Computed values

An ordered monolayer of the aminosilane C22H49NSi (O-H* + R-SiMe2(NMe2) → O-SiMe2R* + HNMe2, R = octadecyl) on hydroxylated α-Al$_{2}$O$_{3}$(1$\bar{1}$02) with 4.1 μ1-OH and 4.1 bridging OH per nm² (2.05 molecules per square nanometre, with 1 in the computational cell) was studied in rev-vdW-DF2 (remark: this kind of calculation missed its lab check), where its film thickness from the topmost atom of the uncoated substrate to the topmost atom of the monolayer, ignoring hydrogen equals 10.7 Å.
The reaction AsH2C(CH3)3(g) + CH3* → AsHC(CH3)3* + CH4(g) (exchange with a surface group; the molecule's H atom bonds to the surface group's C atom, and the rest of the molecule stays on the surface) at a surface Ga atom on otherwise unpassivated GaSb(110) surface (H* on an Sb next to the site, 1.58 nm² cell) was studied in HSE06-D3(BJ)//r2SCAN+rVV10 (remark: not checked against measurements), where its E$_{a}$ (relative to the adsorbed state) equals 1.32 eV, its TS energy vs. separated reactants equals -0.01 eV and its E$_{b}$,rev referenced to the adsorbed products equals 1.35 eV.
Within HSE, interstitial H near the interface of Si3N4 on the polar faces of GaN (2.7 Å into the amorphous Si3N4 from interface 1, the Ga face, (0001), of GaN against Si3N4, bonded to 1 N at charge +2, bonded to 1 Si at charge -1) (remark: one site in one model; the defect moves or rebonds away from this site) is found to have a total spin magnetization in charge state +1 of 0.00 μ_B, a shortest interatomic distance from the H atom to a bonded neighbour, N, charge state +1 of 1.038 Å and an IAO-based partial atomic charge on H at total charge +1 of 0.31 e.
CH$_{3}$O on Ru(10$\bar{1}$5) with preadsorbed ethylbenzene (1.8 molecules/nm²) (1.69 nm² cell, PhEt: ethylbenzene) was studied in r2SCAN+rVV10//rev-vdW-DF2 (remark: the same calculation in rev-vdW-DF2 missed its lab check on clean surfaces), where its reaction energy to form it from the gases CH$_{4}$, H$_{2}$O and H$_{2}$ equals 0.07 eV.
diffusion of the Si self-interstitial along the coincidence interface of Si-terminated NiSi2(111) with Ta-terminated WC-type TaN(0001) (lattices matched 7:12 by surface cells, in-plane rotation 10.9°, TaN lattice strained to fit by -1% and -1%) was studied in RPBE (remark: the same calculation in r2SCAN missed its lab check; an idealized interface; the defect's lowest form includes an antisite, and might come apart), where its defect segregation energy with respect to bulk NiSi$_{2}$ (negative = bound) equals -3.00 eV.
Within RPBE//r2SCAN+rVV10, the reaction HF(g) → HF(surface, split or whole) on β-Si$_{3}$N$_{4}$(0001) terminated with 6.0 NH$_{2}$ and 6.0 NH per nm², at an adsorbed HF coverage of 5.3 per nm² (periodic surface cell, 1.50 nm² in area) (remark: not checked against measurements) is found to have an avg. reaction energy, zero to current coverage of -0.99 eV and an average reaction energy from 4.0 per nm² to this coverage of -1.28 eV.
Within r²SCAN, Sb on Al's site in rhombohedral LaAlO3 in R-3c (net spin 1 μB at charge +1 and 0 μB at charge 0) (remark: one charge is never the lowest (negative U); this method missed its lab check) is found to have an E(+/0) - E$_{VBM}$ of 3.14 eV and an E$_{CBM}$ - E(+/0) of 1.25 eV.
The band of the torsion of OH bonded to B (mixed with the bend of OH bonded to Hf and Si; one mode per cell) at the reacting site after the step B-O-H* + Hf(NMe2)4 → B-O-Hf(NMe2)3* + HNMe2 (earlier: BCl3 binds at O-H and loses Cl as HCl, then H2O replaces the grafted group's Cl with OH, releasing HCl (twice)) on alpha-cristobalite SiO$_{2}$ (101) surface carrying 4.9 × 10¹⁴ single silanols/cm² (computational cell 1.6 nm² in area) was studied in r2SCAN+rVV10 (remark: the product may have lower forms; less sure, as it couples to atoms that were held), where its relative weight of the specified vibration in the band equals 51 %.
An O vacancy with one H 2.9 Å away (charge 0; as H on metal; the missing O was bonded to 3 Ga; the metals nearest to the vacant site are Ga at 1.7 Å, Ga at 1.8 Å, Ga at 2.2 Å, Ga at 3.4 Å and Ga at 3.4 Å) in amorphous Ga-Zn oxide (Ga:Zn = 5:1) was studied in r²SCAN (remark: not checked against measurements; a learned potential made the glass; this form is never the stable one in HSE06), where its rms width of the whole ESR spectrum from In, Ga and H hyperfine coupling equals 95.0 mT, its overall ESR hyperfine broadening from In, Ga and H nuclei (standard deviation σ, single dominant nucleus excluded) equals 10.9 mT and its spin participation ratio (as a fraction of a cell of about 170 atoms) equals 0.036.
Within PBEsol on r2SCAN geometries, interstitial Y in a-Si:H with 10 at.% H (energetically preferred site of each cell, arithmetic mean over cells) (remark: not checked against measurements; a learned potential made the glass; charge or spin leaves the guest in some cells) is found to have an E(+/0) - E$_{VBM}$ of 0.72 eV.
Within B3LYP-D4/C-PCM, the first transition state in the aqueous cleavage of the Si-C bond of Si(OH)3-C6H5 (a cluster model of a low-k film, as made or after a plasma) by HF2⁻ (3 further explicit waters, etchant at 1 mol/L, associative path; at this point: Si-F forms) is found to have an internuclear distance of the scissile Si–C bond to the leaving group of 1.855 Å, a magnitude of the imaginary frequency ν‡ of 168 1/cm, a length of the forming Si–F bond of 2.272 Å and an angle of the bond being formed to the leaving-group bond of 84 deg.
Within r2SCAN+rVV10 on rev-vdW-DF2 geometries, an ordered monolayer of the carboxylic acid C13H26O2 (R-COOH → RCOO* + ½ H2, R = dodecyl) on bare WC(0001), ending in W (4.55 molecules per square nanometre, with 1 in the computational cell) (remark: not checked against measurements) is found to have a work function Φ of the uncoated substrate of 5.15 eV.
Within r²SCAN, the F-43m phase of GaAs with Sb-for-As substitution at 6.25% of the As positions (doping level 1.4×10²¹ cm⁻³) (regularly spaced neutral dopants, constrained to the pristine r2SCAN cell) is found to have an average relative change in lattice parameter for an unconstrained cell of 0.531 % and a dopant-induced linear strain normalized to dopant density of 3.86 Å^3.
Within r²SCAN, P$_\text{i}$ diffusion in TiC in Fm$\bar{3}$m (resting state: P_C + kicked-out C) (remark: not checked against measurements; the lowest interstitial has a host atom off its site, which may take a high barrier to reach; in the undisturbed crystal it would dissolve less, bind to vacancies more strongly and perhaps move faster; a lower path may have been missed; reaching this path from the most stable site may cost more) is found to have a migration energy for three-dimensional diffusion excluding zero-point energy of 3.41 eV and a ZPE-corrected migration barrier for 3D diffusion of 3.40 eV.
Within LAK on r2SCAN geometries, an O atom (neighbours Ga at 1.88 Å (which has 4 O), Zn at 1.97 Å (4 O), In at 2.22 Å (6 O), Ga at 2.26 Å (5 O); 3.1 Å from the defect) at an O vacancy holding two H (charge 0; as two H on metals; the missing O was bonded to 2 Ga and 2 Zn; nearest metals Zn at 1.9 Å, Ga at 2.0 Å, Ga at 2.1 Å, Zn at 2.4 Å and Zn at 3.4 Å) in amorphous In-Ga-Zn oxide (In:Ga:Zn = 1:3:2) (remark: such values missed their lab check; a learned potential made the glass) is found to have a C_Q (e²qQ/h) of ¹⁷O of -3.14 MHz and an EFG asymmetry parameter η of 0.73.
Within RPBE//r2SCAN+rVV10, the etch step (*Ge)2(*GeH)Si(OH) + H2O(g) + H2O(g) → (*Ge)2Si(OH)2 + *GeH2 + H2O(g) (H2O breaking the Si-Ge dimer bond, with a second H2O as the proton's relay) on (100) surface of Si$_{0.5}$Ge$_{0.5}$ whose dimers each carry OH on silicon and H on germanium, on alternate sides of the row (fourfold-coordinated Si, initially 1.66 Å from O and 2.39/2.39/2.46 Å from its Ge neighbors, 2.46 Å bond dissociates, 1.22 nm² simulation cell) (remark: not checked against measurements; one random arrangement of the alloy) is found to have a total adsorption energy of the two co-adsorbed reactants (negative for exothermic adsorption) of -0.56 eV, an overall reaction energy (isolated reactants to isolated products) of -0.30 eV, a net energy change from separated reactants to separated products at the best site located of -0.35 eV, a ΔE (separated reactants → adsorbed products) of -0.32 eV and an E$_{des}$ of the gaseous product of 0.03 eV.
Within r2SCAN on r2SCAN+rVV10 geometries, an O atom (in C8H18HfO2; bonded to C and Hf) of the adsorbed product of the step O-H* + O-Hf(OtBu)3* → (O)2Hf(OtBu)2* + tBuOH (earlier: Hf(OtBu)4 binds at O-H and loses OtBu as tBuOH) on hydroxylated ($\bar{1}$11) face of monoclinic-phase HfO$_{2}$ bearing 2.3 terminal and 2.3 bridging OH groups per square nanometer (surface concentration Γ = 0.76 nm⁻²) (remark: the product may have lower forms) is found to have a Q$_{Bader}$ of O (ground state) of -1.22 e, a QTAIM charge of O in the presence of the core hole, including the hole's charge of -0.71 e and a number of electrons gained by the adsorbate on core-hole formation from Bader analysis, which overestimates the charge transfer of 0.23.
Within r²SCAN, one additional Br atom incorporated in an amorphous MoN matrix (averaged over cells) (remark: not checked against measurements; a site's energy may be too low, if the glass itself settled; a most stable site has a host atom moved to another place, and a lower one may have been missed; the glass itself settled at a site, which makes this unsure; a learned potential made the glass) is found to have a ΔE$_{ZPE}$ for the solution energy at the most stable site from Br$_{2}$(g) of 0.02 eV.
The calcium–zinc complex (Ca$_\text{Ga}$–Zn$_\text{Ga}$) in beta-Ga$_{2}$O$_{3}$ (charge -1, spin 1/2, on the Ga site with 4 O at a mean 1.84 Å and the Ga site with 6 O at a mean 2.00 Å, about C1 symmetry, nucleus: Ga with 4 O at 1.83 to 1.87 Å, 3.38 Å from the atom with the most spin) was studied in DD-PBE0 on HSE06 geometries (remark: the isotropic part lacks core polarization), where its A$_{iso}$(⁶⁹Ga) equals -15.7 MHz and its Ga-69 dipolar hyperfine constant A$_{dip}$ (A∥ = A$_{iso}$ + 2A_dip) equals 0.40 MHz.
Within harmonic transition-state theory on RPBE//rev-vdW-DF2, SiH$_{3}$CH$_{3}$* → SiH$_{2}$CH$_{3}$* + H* on Co/Si-terminated CoSi(100) with 6.8 preadsorbed CH$_{3}$ per nm² (slab area 1.17 × 10⁻¹⁴ cm² per cell) (remark: the layer rearranges into a higher form than its reference, and a lower one may exist; any barrier to entering the layer is left out) is found to have a log₁₀ of the reaction probability per gas-surface collision at 300 °C, without blocking by the layer of -11.4.
the dissociation CoO(Me-amd)* → CoO* + Me-amd* on the Co(0001) surface (Me-amd: N,N'-dimethylacetamidinate) was studied in rev-vdW-DF2 (remark: this method puts whole depositions too far uphill), where its reaction energy at infinite separation of the adsorbed species equals 0.45 eV.
Within r²SCAN, an O atom (neighbours Ga at 1.83 Å (which has 4 O), Ga at 1.92 Å (5 O), In at 2.40 Å (6 O)) in In-Ga-Zn oxide (amorphous, 2:3:1 metal atomic ratio) (defect-free, melt-quenched sample 4) (remark: not checked against measurements; a learned potential made the glass) is found to have a ΔE$_{B}$(O 1s, initial state) with respect to the pristine-film O average of -0.22 eV.
The etch step (*Ge)2(*GeH)Ge(SH) + HF(g) + H2O(g) → (*Ge)2(*GeH)GeF + H2O(g) + H2S(g) (HF replacing SH, with H2O as the proton's relay) on Ge(100)-(2×1), with one SH and one H on each dimer, and every SH on the same side of the row (at a site where one Ge atom starts bonded to S at 2.26, Ge at 2.45, Ge at 2.46, Ge at 2.50 Å, 1.28 nm² cell) was studied in transition-state theory on ωB97M-V//r2SCAN+rVV10 with a CCSD(T) cluster correction (remark: r2SCAN+rVV10 missed its lab check on barriers), where its log10 k$_{ads}$→TS (s⁻¹) at 25 °C, adsorbed state as reactant equals -11.9, its log10 k$_{ads}$→TS (s⁻¹) at 250 °C, adsorbed state as reactant equals -1.8 and its log10 k$_{ads}$→TS (s⁻¹) at 600 °C, adsorbed state as reactant equals 3.5.
the first transition state in the aqueous cleavage of the Si-N bond of Si(NHSiH3)F2-NHSiH3 (a cluster model of silicon nitride) by H2PO4⁻ (3 further explicit waters, etchant at 1 mol/L, associative path; at this point: Si-O forms) was studied in ωB97M-V/SMD//B3LYP-D4, where its Wiberg bond index of the Si–N bond to the leaving group equals 0.73, its charge of the central Si in Knizia's intrinsic atomic orbital scheme equals 1.92 e, its charge of the departing N atom in the intrinsic atomic orbital basis equals -1.18 e and its Si-O WBO (bond being formed) equals 0.16.
Within DD-r2SCAN, a substitutional zirconium dopant (Zr$_\text{C}$) in cubic diamond (C) (total spin moment of 1 μB in the +1 charge state and 0 μB in the 0 charge state) (remark: such values missed their lab check) is found to have a vertical transition energy for radiative electron capture, initial charge state +1 of 4.70 eV, a vertical optical transition energy for electron ionization at q = 0 of 5.23 eV, an E$_{em}$ for hole capture at q = 0 (vertical, if radiative) of 0.36 eV and a vertical photoionization energy for hole emission from charge state +1 of 0.88 eV.
Within r²SCAN, PtAl$_{2}$ in Fm$\bar{3}$m (cubic fluorite, shear plane (111), shear direction [11$\bar{2}$], all other σ$_{ij}$ = 0) (remark: past the first instability in r2SCAN) is found to have a minimum Al–Al distance at maximum stress among atoms that are neighbors in the unstrained crystal of 2.57 Å, a longest Al–Al bond length at peak stress (bonds as defined in the unstrained crystal) of 3.74 Å, a smallest platinum–aluminum separation at maximum stress between atoms that were neighbours at zero strain of 2.55 Å and a d$_{max}$(Pt–Al) at peak stress over pairs that are neighbors at zero strain of 2.73 Å.
Within HISS, the copper–vacancy complex (Cu$_\text{Zn}$–V$_\text{Zn}$) in wurtzite ZnO (total spin moment of 4 μB in the +1 charge state and 3 μB in the 0 charge state) (remark: the spin is unsure; such values missed their lab check) is found to have a FWHM at 0 K of the luminescence from electron capture by a centre of charge +1 of 0.47 eV.
Silicon-site potassium (K$_\text{Si}$) in Ni$_{2}$Si in Pnma was studied in RPBE on r2SCAN geometries (remark: not checked against measurements), where its solution energy of K relative to bulk K and bulk Si equals 5.93 eV.
an interfacial N dangling bond backed by two Ga and one Al, with F added, in SiO$_{2}$ on the polar faces of Al$_{0.25}$Ga$_{0.75}$N (d = 1.1 Å into Al$_{0.25}$Ga$_{0.75}$N, interface 2: N-polar Al$_{0.25}$Ga$_{0.75}$N(000$\bar{1}$)/SiO$_{2}$) was studied in HSE (remark: one site in one model; shallow levels aren't counted; a lower structure may be missing; the passivant doesn't stay bonded at the defect; the defect moves or rebonds away from this site), where its equilibrium charge state with E$_{F}$ = E$_{VBM}$ of Al$_{0.25}$Ga$_{0.75}$N equals 0.00 e and its stable charge state at the CBM of Al$_{0.25}$Ga$_{0.75}$N equals -2 e.
Within transition-state theory with Eckart tunneling on ωB97M-V//ωB97X-D3(BJ), the gas-phase reaction Ru(acac)2(CO) + C6H5OH → RuH(OC6H5)(acac)2(CO) (second reactant: a molecular model of a phenolic hydroxyl; surface modeled: an oxidised carbon mask, or a resist; acac: acetylacetonate) (remark: not checked against measurements; in ωB97M-V at 300 °C it's limited by the product's own Gibbs energy, so only an upper bound; a species has a lower, rearranged form; needs a change of spin, so may be far slower; a path in another spin may be far faster; the path may end in a higher isomer of the product; a species is a high-lying triplet, not what would really form) is found to have a log10 of the high-pressure-limit rate constant (cm³ molecule⁻¹ s⁻¹) for the singlet pathway at 100 °C of -39.5, a log10 of the high-pressure-limit rate constant (cm³ molecule⁻¹ s⁻¹) for the singlet pathway at 200 °C of -34.1, a log10 of the high-pressure-limit rate constant (cm³ molecule⁻¹ s⁻¹) for the singlet pathway at 300 °C of -30.6 and a log10 of the high-pressure-limit rate constant (cm³ molecule⁻¹ s⁻¹) for the singlet pathway at 400 °C of -28.1.
polar orthorhombic (Pca21) Hf0.5Zr0.5O2 with Y on 3.12% of the cation sites and F on 1.56% of the anion sites (stress-free, one quasi-random Zr16Hf15YO63F cell) was studied in r2SCAN+rVV10, where its effective number of nearest neighbors of Y equals 6.9, its average length of bonds to Y equals 2.246 Å, its effective number of nearest neighbors of Hf equals 6.8, its average length of bonds to Hf equals 2.134 Å, its effective number of nearest neighbors of Zr equals 6.7 and its average length of bonds to Zr equals 2.146 Å.
an Ru atom dissolved interstitially in amorphous SrTiO$_{3}$ (charge state 0, ground-state site in each structural model, averaged over models) was studied in r²SCAN (remark: a learned potential made the glass), where its electrons lost by Ru according to Bader charge analysis equals 0.46 e and its total magnetisation equals 0.0 μ_B.